DFT results

We ran DFT (PBEsol) on hexagonal Ni6Si2Ge (P-6) (at 15 gigapascals) and found that its average DOS within approximately ±0.2 eV of the Fermi level is 0.399 states/eV per atom.
We ran vdW-DF on tetragonal ordered InAs0.5Sb0.5 (P-4m2) and found that its average DOS within approximately ±0.2 eV of the Fermi level is 0.479 states/eV per atom and its average Fermi velocity is 8.755 10⁵ m/s.